At the r²SCAN level, a (100)-oriented ordered Ta0.5Nb0.5O2 surface [I4_1, no. 80] shows a γ_surf of 1.23 J/m^2.
According to r²SCAN, Ca3Pt4Al7 [Immm, no. 71] has a density of 6.78 g/cm3, an energy above the convex hull of competing phases of 31 meV per atom, an E_coh of 4.81 eV atom⁻¹ and a DOS(E_F) of 0.43 per eV per atom.
According to r²SCAN, a (001)-oriented Dy3Rh2Ga9 surface [Immm, no. 71] (remark: on (001), with the saddle 0.56 eV below the gas) has an energy barrier for dissociating gaseous H2O on the surface (r²SCAN) of 0.00 eV.
According to r²SCAN, Ba2NiScPO3 [P4/nmm, no. 129] has a net magnetic moment μ of 0.00 μ_B/atom.
According to HSE06, Ca2In2S5 [P-3m1, no. 164] has a computed minimum direct energy gap of 1.67 eV.
According to r²SCAN, Y2Ni15Cu2 [R-3m, no. 166] has a shear modulus μ of 78 GPa and an E-modulus of 203 GPa.
According to r²SCAN, Rb2Ca(CO3)2 [R-3m] has a K_0 of 47 GPa.
At the r²SCAN level, the (201) surface of PbNd4Te3 [Cmmm] shows a r2SCAN-calculated energy of nondissociative adsorption of NH3 of -0.95 eV.
According to the study of adsorption in HSE06 (starting from r²SCAN+rVV10's structures), a (0001)-oriented Cs3P2I9 surface [P-3m1, no. 164] has an E_ads of CO (HSE06) of -0.06 eV.
At the r²SCAN+rVV10 level, CaRu15C64O64 [C2/m, no. 12] shows a density of 2.51 g/cm3, an energy above the convex hull of competing phases of 281 meV per atom and an E_coh of 6.09 eV atom⁻¹.
At the r²SCAN level, a (001)-oriented La5Ge4 surface [Pnma, no. 62] shows a γ_surf of 0.84 J/m^2.
According to r²SCAN+rVV10, the (103) surface of Ti6ON2 [Pnnm] has a γ_surf of 2.92 J/m^2.
At the r²SCAN+rVV10 level, SrGd2O4 [Pnma, no. 62] shows a net magnetic moment μ of 0.00 μ_B/atom.
According to r²SCAN, Sc5Cu2 [C2/c, no. 15] has an average vacancy-set energy of 1.30 eV.
At the r²SCAN level, a (01-15)-oriented MnNi4Ga3 surface [R-3m, no. 166] shows a work function of 4.41 eV.
According to r²SCAN, Na3Au2Sn [Fmm2] has an average volume per atom of 23.3 Å³ per atom.